Computed values

- B on Si's site with added H near the interface of SiO2 on Si(001) (model 2), 8.0 Å into the Si from interface 1: HSE06 (remark: one site in one model; shallow levels aren't counted) single stable charge state over the full range of E_F in the Si gap 0.00 e